Fe3Mg2N8Si3 [P1, No. 1] by r2SCAN meta-GGA => net magnetic moment μ 0.25 μB per atom
HfN4SrZr2 [R3m, No. 160] by r2SCAN meta-GGA => net magnetic moment μ 0.00 μB per atom
N3Sc3Ti [Cm, No. 8] by GGA-PBEsol => net magnetic moment μ 0.00 μB per atom
Gd2MoO12W2 [P212121, No. 19] by HSE06 hybrid DFT (remark: the magnetic order is undecided) => net magnetic moment μ 0.00 μB per atom